First-principles data

PBEsol on r2SCAN geometries run on TaC (Fm-3m, #225), Ir diffusing interstitially (remark: not checked against measurements) finished: activation energy for migration in three dimensions = 2.02 eV, dissolution energy of Ir at the rate-limiting saddle point (reference: bulk iridium) = 11.24 eV, ΔE (true interstitial − most stable form, on a host atom's site) = 0.53 eV, activation energy for migration as a true interstitial, with no stop on a host atom's site = 1.49 eV
RPBE run on diffusion of the substitutional S–V_Ir complex along the [1-10]-axis Σ3 (112) symmetric tilt grain boundary of IrAl (CsCl type) (remark: not checked against measurements; a path might leave an antisite behind; a lower path may exist) finished: migration barrier along [11-1] = 4.27 eV, lowest-direction migration energy relative to bulk = -0.62 eV, migration barrier in the easiest direction minus the bulk's, plus the segregation energy = -1.48 eV
r2SCAN run on rutile GeO2 (P42/mnm, #136), Cu diffusing interstitially, path: the lowest for long-range travel along one line, charge +1 (remark: not checked against measurements) finished: activation energy for migration = 0.10 eV
RPBE on r2SCAN geometries run on RuTi (Pm-3m, #221), Be diffusion via vacancies, replacing ruthenium, with a ruthenium-site vacancy as its partner (remark: not checked against measurements; a structure wasn't relaxed in its final electronic state; an upper bound; activation energies built on it missed their lab check) finished: activation energy for migration in three dimensions = 3.72 eV
RPBE on r2SCAN geometries run on Ta2C (P-3m1, #164), Cr diffusion via vacancies, replacing tantalum, with a tantalum-site vacancy as its partner (remark: not checked against measurements; activation energies built on it missed their lab check) finished: migration energy in the (001) plane = 3.00 eV, upper bound on the barrier to 3D long-range migration, Em = 4.52 eV, highest transition-state energy among the impurity hops, referenced to the ground-state impurity–vacancy complex = 2.68 eV
RPBE on r2SCAN geometries run on OsAl (Pm-3m, #221), Sb diffusion via vacancies, replacing aluminum, with an aluminum-site vacancy as its partner (remark: not checked against measurements; an upper bound; activation energies built on it missed their lab check) finished: activation energy for migration in three dimensions = 3.71 eV, highest transition-state energy among the impurity hops, referenced to the ground-state impurity–vacancy complex = 3.43 eV
RPBE run on diffusion of the pair of substitutional S and a vacancy on Ru sites along the coincidence interface of RuAl(110) with Ta-terminated WC-type TaN(0001), lattices matched 6:10 by surface cells, in-plane rotation 24.7°, TaN lattice strained to fit by 1.6% and -0.5% (remark: the same calculation in r2SCAN missed its lab check; an idealized interface) finished: migration barrier along [001] = 3.55 eV, migration barrier along [1-10] = 3.55 eV
RPBE on r2SCAN geometries run on Nb (Im-3m, #229), Rh diffusion via vacancies, replacing niobium, with a niobium-site vacancy as its partner (remark: not checked against measurements) finished: activation energy for migration in three dimensions = 1.45 eV, highest transition-state energy among the impurity hops, referenced to the ground-state impurity–vacancy complex = 1.45 eV, solute–vacancy binding energy (positive = attractive) = 0.22 eV